## low-density a-InGaZnO4 (ρ = 5.53 g/cm³), Ga atom (bonded to 4 O; 2.60 Å from the defect) at an O vacancy (charge 0; the missing O was bonded to 1 In, 1 Ga and 1 Zn; nearest metals Zn at 2.2 Å, In at 2.2 Å, Ga at 2.6 Å, Zn at 3.2 Å and Zn at 3.3 Å)
LAK on r²SCAN geometries results
remark: such values missed their lab check; a learned potential made the glass; it may ionize in a larger cell
⁷¹Ga QCC (C_Q): 19.5 MHz

## amorphous Ga2O3, Ga atom (bonded to 4 O at 1.86 to 1.90 Å) (the lower in coupling of 2 such), non-defective cell, melt-quench realization 3
HSE06 on r²SCAN geometries results
remark: such values missed their lab check; a learned potential made the glass; the sign means little, as η is near 1
⁷¹Ga QCC (C_Q): -17.5 MHz

## amorphous In-Ga-Zn oxide (In:Ga:Zn = 1:2:1), Ga atom (with a share of the trapped electrons; neighbours O at 1.84, 1.84 and 1.89 Å; nearest metal In at 2.59 Å; 1.61 Å from the defect) at an O vacancy (charge 0; the missing O was bonded to 1 In, 1 Ga and 1 Zn; nearest metals Ga at 1.6 Å, Zn at 1.8 Å, In at 2.0 Å, Zn at 3.4 Å and Ga at 3.5 Å)
HSE06 on r²SCAN geometries results
remark: such values missed their lab check; a learned potential made the glass
⁷¹Ga QCC (C_Q): 12.1 MHz
quadrupole asymmetry parameter η: 0.56

## a-GaZnO (Ga:Zn = 5:1), Ga atom (bonded to 4 O; 3.76 Å from the defect) at interstitial H (charge -1; as a hydroxyl; nearest metals Ga at 2.5 Å, Ga at 2.6 Å, Ga at 2.6 Å, Ga at 2.7 Å and Ga at 2.8 Å)
r2SCAN meta-GGA results
remark: such values missed their lab check; a learned potential made the glass; metals trap two of the electrons, and in HSE06 such forms are almost never as stable as charge +1
⁷¹Ga QCC (C_Q): -24.8 MHz
quadrupole asymmetry parameter η: 0.37